HSE06+D3 gives As7In8P (F-43m) a calculated Eg of 0.7 eV.

DFT-HSE06 predicts that Cl6LiRb2Tb (Fm-3m) (remark: 4f levels left out) has a calculated Eg of 6.4 eV.

DFT-HSE06 predicts that AgAsS (Pnma) has a calculated Eg of 0.6 eV.

DFT-HSE06 gives Cu2ZnSiSe2S2 (C2) a calculated Eg of 2.5 eV.